Simulation summary

RPBE on r2SCAN+rVV10 geometries run on short-circuited Pt(111)/wurtzite Al0.67Sc0.33N(0001)/Pt(111) capacitor, 8 cation planes thick, ordered alloy with zigzag chains of the rarer cation, fcc Pt strained to fit the film, abrupt single-domain model, with 2/3 N added for each outermost cation at its top interface, polarized away from the top interface (remark: not checked against measurements; an electrode reconstructed; includes any change in the interface's reconstruction) finished: nitrogen addition energy measured from the stoichiometric interface, with an uncorrected N2 reference at 0 K = 1.55 eV per N added
RPBE on r2SCAN+rVV10 geometries run on short-circuited Al(111)/wurtzite Al0.67Sc0.33N(0001)/Al(111) capacitor, 8 cation planes thick, ordered alloy with zigzag chains of the rarer cation, fcc Al strained to fit the film, abrupt single-domain model, with 1 N added for each outermost cation at its top interface, polarized away from the top interface (remark: not checked against measurements; an electrode reconstructed; an electrode reconstructed in the reference capacitor; includes any change in the interface's reconstruction) finished: nitrogen addition energy measured from the stoichiometric interface, with an uncorrected N2 reference at 0 K = -2.18 eV per N added
LDA on r2SCAN+rVV10 geometries run on a shorted capacitor of wurtzite Al0.67Sc0.33N (0001) between Ti-ended TiN(111) electrodes, 8 cation planes thick, ordered alloy with zigzag chains of the rarer cation, rock-salt TiN strained to fit the film, abrupt single-domain model, with 1 N added for each outermost cation at its top interface, polarized toward the top interface (remark: not checked against measurements; the electrode is strained by up to 5.6%; includes any change in the interface's reconstruction) finished: nitrogen addition energy measured from the stoichiometric interface, with an uncorrected N2 reference at 0 K = -2.85 eV per N added
PBEsol on r2SCAN+rVV10 geometries run on polar Pca2_1 Hf0.5Zr0.5O2(111) slab between the (0001) faces of two ruthenium electrodes shorted together, 6 cation planes thick, ordered alloy, hcp Ru strained to fit the film, abrupt single-domain model, polarization counted from cubic fluorite, with 1/2 N added for each outermost cation at its top interface, polarized away from the top interface (remark: not checked against measurements; includes any change in the interface's reconstruction) finished: nitrogen addition energy measured from the stoichiometric interface, with an uncorrected N2 reference at 0 K = -0.46 eV per N added